tetragonal thallium niobium chloride Tl2NbCl6 in I4/mmm, tetragonal was studied in r2SCAN+rVV10, where its m*_DOS (electrons) equals 3.7 m0, its NC (300 K) equals 1.8e+20 cm^-3, its energy of the next same-spin conduction band above the lowest conduction band equals 0.00 eV, its hole effective mass mp* equals 2.5 m0, its hole DOS mass mdh equals 3.7 m0 and its effective density of states in the valence band at 300 K equals 1.8e+20 cm^-3. Within r²SCAN, orthorhombic BaB5O7F3 in Cmc21, orthorhombic is found to have a m*_DOS (electrons) of 0.64 m0, a NC (300 K) of 1.3e+19 cm^-3, an E_CB2 − E_CB1 of 0.72 eV, a hole effective mass mp* of 5.9 m0, a hole DOS mass mdh of 9.5 m0 and an effective density of states in the valence band at 300 K of 7.4e+20 cm^-3. K3Tl3NiBr8 in R-3m was studied in r2SCAN+U+rVV10, where its m*_DOS (electrons) equals 5.3 m0, its NC (300 K) equals 3.1e+20 cm^-3, its energy of the next same-spin conduction band above the lowest conduction band equals 0.00 eV, its hole effective mass mp* equals 1.1 m0, its hole DOS mass mdh equals 1.2 m0 and its effective density of states in the valence band at 300 K equals 3.3e+19 cm^-3. Within r²SCAN, IrSbSe in P21/c is found to have a m*_DOS (electrons) of 1.3 m0, a NC (300 K) of 3.7e+19 cm^-3, an E_CB2 − E_CB1 of 0.00 eV, a hole effective mass mp* of 0.37 m0, a hole DOS mass mdh of 0.62 m0 and an effective density of states in the valence band at 300 K of 1.2e+19 cm^-3. orthorhombic rubidium potassium silver oxide RbK2AgO2 in Pnnm, orthorhombic was studied in r²SCAN, where its m*_DOS (electrons) equals 0.89 m0, its NC (300 K) equals 2.1e+19 cm^-3, its E_CB2 − E_CB1 equals 0.70 eV, its hole effective mass mp* equals 11 m0, its hole DOS mass mdh equals 20 m0 and its effective density of states in the valence band at 300 K equals 2.2e+21 cm^-3. Ag2AuGaF6 in C2/m was studied in r²SCAN, where its m*_DOS (electrons) equals 1.1 m0, its NC (300 K) equals 3e+19 cm^-3, its E_CB2 − E_CB1 equals 3.57 eV, its hole effective mass mp* equals 3.6 m0, its hole DOS mass mdh equals 6.7 m0 and its effective density of states in the valence band at 300 K equals 4.3e+20 cm^-3. Within r2SCAN+U, Ca2MnZrO6 in P21/c is found to have a m*_DOS (electrons) of 1.5 m0, a NC (300 K) of 4.7e+19 cm^-3, an energy of the next same-spin conduction band above the lowest conduction band of 0.12 eV, a hole effective mass mp* of 8.5 m0, a hole DOS mass mdh of 18 m0 and an effective density of states in the valence band at 300 K of 1.9e+21 cm^-3. triclinic strontium aluminum boride SrAl2B28 in P1, triclinic was studied in r²SCAN, where its m*_DOS (electrons) equals 1.2 m0, its NC (300 K) equals 3.4e+19 cm^-3, its E_CB2 − E_CB1 equals 0.81 eV, its hole effective mass mp* equals 1.3 m0, its hole DOS mass mdh equals 2.7 m0 and its effective density of states in the valence band at 300 K equals 1.1e+20 cm^-3. orthorhombic Hf2Sb2S7 in Imm2, orthorhombic was studied in r2SCAN+rVV10, where its m*_DOS (electrons) equals 2.1 m0, its NC (300 K) equals 7.8e+19 cm^-3, its E_CB2 − E_CB1 equals 0.51 eV, its hole effective mass mp* equals 1.4 m0, its hole DOS mass mdh equals 2.6 m0 and its effective density of states in the valence band at 300 K equals 1e+20 cm^-3. triclinic C15H13IN2OS in P-1, triclinic was studied in r2SCAN+rVV10, where its m*_DOS (electrons) equals 4.7 m0, its NC (300 K) equals 2.5e+20 cm^-3, its E_CB2 − E_CB1 equals 0.09 eV, its hole effective mass mp* equals 7.0 m0, its hole DOS mass mdh equals 6.4 m0 and its effective density of states in the valence band at 300 K equals 4.1e+20 cm^-3. orthorhombic actinium copper thorium nitride AcCuTh2N4 in Cmcm, orthorhombic was studied in r²SCAN, where its m*_DOS (electrons) equals 1.8 m0, its NC (300 K) equals 6e+19 cm^-3, its E_CB2 − E_CB1 equals 0.00 eV, its hole effective mass mp* equals 1.5 m0, its hole DOS mass mdh equals 2.7 m0 and its effective density of states in the valence band at 300 K equals 1.1e+20 cm^-3. tetragonal CuInGeSe4 in I-4, tetragonal was studied in r2SCAN+rVV10, where its m*_DOS (electrons) equals 0.17 m0, its NC (300 K) equals 1.7e+18 cm^-3, its E_CB2 − E_CB1 equals 0.93 eV, its hole effective mass mp* equals 0.80 m0, its hole DOS mass mdh equals 1.6 m0 and its effective density of states in the valence band at 300 K equals 4.9e+19 cm^-3.